First-principles data

formula	theory	remark	result
Ge/AlAsP (P content 62.5%) heterojunction, strained to Ge (110)	HSE06 + spin-orbit coupling	this method failed a lab check: barrier for electrons	conduction band lineup (AlAs0.375P0.625 measured from Ge) -0.166 eV
SrSn0.5Ti0.5O3/SrSnO3 heterojunction, strained to Ba0.5Pb0.5TiO3 (001)	a dielectric-dependent hybrid + spin-orbit coupling	this method failed a lab check: barrier for electrons	conduction band lineup (SrSnO3 measured from SrSn0.5Ti0.5O3) -1.16 eV
SiGe (Ge content 6.25%)/SiGe (Ge content 75%) heterojunction, strained to Si0.75Ge0.25 (001)	HSE06 + spin-orbit coupling	-	conduction band lineup (Si0.25Ge0.75 measured from Si0.9375Ge0.0625) 0.381 eV; valence band lineup (Si0.9375Ge0.0625 measured from Si0.25Ge0.75) -0.631 eV; computed Eg(Si0.9375Ge0.0625) 0.978 eV; computed Eg(Si0.25Ge0.75) 0.728 eV
Al0.0625Ga0.9375N/AlN on AlN(0001)	HSE06 + spin-orbit coupling	-	conduction band lineup (AlN measured from Al0.0625Ga0.9375N) 1.35 eV; computed Eg(Al0.0625Ga0.9375N) 3.45 eV; computed Eg(AlN) 5.64 eV
Zn0.125Cd0.875Se/Zn0.25Mg0.75Se0.75Te0.25 on Zn0.25Cd0.75Se(001)	HSE06 + spin-orbit coupling	-	conduction band lineup (Zn0.25Mg0.75Se0.75Te0.25 measured from Zn0.125Cd0.875Se) 1.03 eV; valence band lineup (Zn0.125Cd0.875Se measured from Zn0.25Mg0.75Se0.75Te0.25) 0.143 eV; computed Eg(Zn0.125Cd0.875Se) 1.44 eV; computed Eg(Zn0.25Mg0.75Se0.75Te0.25) 2.61 eV
NaSbO3/BiAl0.5Sc0.5O3 heterojunction, strained to LaAl0.5Sc0.5O3 (001)	a dielectric-dependent hybrid + spin-orbit coupling	this method failed a lab check: barrier for electrons	conduction band lineup (BiAl0.5Sc0.5O3 measured from NaSbO3) 1.55 eV
Si0.9375Sn0.0625/Si on Si0.71875Ge0.28125(001)	HSE06 + spin-orbit coupling	-	conduction band lineup (Si measured from Si0.9375Sn0.0625) -0.139 eV; valence band lineup (Si0.9375Sn0.0625 measured from Si) 0.115 eV; computed Eg(Si0.9375Sn0.0625) 0.963 eV; computed Eg(Si) 0.940 eV
GaPSb (Sb content 68.75%)/InAlP (In content 6.25%) heterojunction, strained to In0.082Ga0.918As (001)	HSE06 + spin-orbit coupling	-	conduction band lineup (In0.0625Al0.9375P measured from GaP0.3125Sb0.6875) -0.510 eV; computed Eg(In0.0625Al0.9375P) 1.87 eV
AlGaAs (Al content 31.25%)/AlGaAs (Al content 93.75%) heterojunction, strained to GaAs (001)	HSE06 + spin-orbit coupling	-	conduction band lineup (Al0.9375Ga0.0625As measured from Al0.3125Ga0.6875As) -0.117 eV; valence band lineup (Al0.3125Ga0.6875As measured from Al0.9375Ga0.0625As) 0.367 eV; computed Eg(Al0.3125Ga0.6875As) 1.72 eV; computed Eg(Al0.9375Ga0.0625As) 1.97 eV
In0.3125Ga0.6875As0.125Sb0.875/In0.25Al0.75As0.1875Sb0.8125 on AlSb(001)	HSE06 + spin-orbit coupling	-	conduction band lineup (In0.25Al0.75As0.1875Sb0.8125 measured from In0.3125Ga0.6875As0.125Sb0.875) 0.749 eV; valence band lineup (In0.3125Ga0.6875As0.125Sb0.875 measured from In0.25Al0.75As0.1875Sb0.8125) 0.363 eV; computed Eg(In0.3125Ga0.6875As0.125Sb0.875) 0.301 eV; computed Eg(In0.25Al0.75As0.1875Sb0.8125) 1.41 eV
Al0.5Ga0.5As0.5P0.5/MgS on GaAs(110)	HSE06 + spin-orbit coupling	this method failed a lab check: barrier for electrons	conduction band lineup (MgS measured from Al0.5Ga0.5As0.5P0.5) 0.217 eV
AlGaAs (Al content 75%)/MgS heterojunction, strained to GaAs (110)	HSE06 + spin-orbit coupling	this method failed a lab check: barrier for electrons	conduction band lineup (MgS measured from Al0.75Ga0.25As) 0.0958 eV
InGaN (In content 12.5%)/InAlN (In content 18.75%) heterojunction, strained to GaN (0001)	HSE06 + spin-orbit coupling	-	conduction band lineup (In0.1875Al0.8125N measured from In0.125Ga0.875N) 0.662 eV; computed Eg(In0.125Ga0.875N) 2.75 eV
InAsSb (Sb content 6.25%)/AlAsSb (Sb content 62.5%) heterojunction, strained to GaSb (001)	HSE06 + spin-orbit coupling	-	conduction band lineup (AlAs0.375Sb0.625 measured from InAs0.9375Sb0.0625) 1.13 eV; valence band lineup (InAs0.9375Sb0.0625 measured from AlAs0.375Sb0.625) -0.00695 eV; computed Eg(InAs0.9375Sb0.0625) 0.208 eV; computed Eg(AlAs0.375Sb0.625) 1.33 eV
InGaAs (In content 37.5%)/In0.1875Al0.8125As0.875Sb0.125 heterojunction, strained to In0.375Ga0.625As (001)	HSE06 + spin-orbit coupling	-	conduction band lineup (In0.1875Al0.8125As0.875Sb0.125 measured from In0.375Ga0.625As) 0.765 eV; valence band lineup (In0.375Ga0.625As measured from In0.1875Al0.8125As0.875Sb0.125) 0.267 eV; computed Eg(In0.375Ga0.625As) 0.743 eV; computed Eg(In0.1875Al0.8125As0.875Sb0.125) 1.78 eV
SiGe (Ge content 96.875%)/GaAsSb (Sb content 25%) heterojunction, strained to In0.125Ga0.875As (110)	HSE06 + spin-orbit coupling	this method failed a lab check: barrier for electrons	conduction band lineup (GaAs0.75Sb0.25 measured from Si0.03125Ge0.96875) 0.113 eV